Formula & Symmetry & Theory & Volume [Å3/atom] \\
\hline
Cs4Pd2TeSe3 & Pm & hybrid DFT (HSE06) & 34.6 \\
Ti4SiC2 & Cmcm & hybrid DFT (HSE06) & 12.5 \\
cesium calcium chloride Cs2CaCl4 & I4/mmm & WC & 34.4 \\
intermetallic LiY3 & P6_3/mmc & hybrid DFT (HSE06) & 30.7 \\
Au4Al3 & I4/mmm & DFT (r2SCAN) & 16.5 \\
intermetallic Pt2AgAuGa4 & Pm & SevenNet-l3i5 (machine-learned potential) & 17.7 \\
In4NP2As & Cm & DFT (PBEsol) & 23.2 \\
intermetallic La3CePt16In4 & P-43m & DFT (PBEsol) & 18.4 \\
intermetallic Zr3TaW8 & P3m1 & PET-OMat-S (machine-learned potential) & 18.4 \\
As2Bi2La6PSb & C2/m & DFT (r2SCAN) & 32.6 \\
intermetallic Fe2RuSn3 & Imma & DFT (PBEsol) & 18.0 \\
titanium indium nitride Ti2InN & R-3m & PET-OMat-S (machine-learned potential) & 14.7 \\
GeSi2 & Pmna & DFT (PBEsol) & 21.0 \\
HfTaAg & P4/nmm & DFT (r2SCAN) & 18.8 \\
intermetallic Pd2AgCuIn & R3m & DFT (PBEsol) & 15.7 \\
BGaN2 & P3m1 & hybrid DFT (HSE06) & 8.5 \\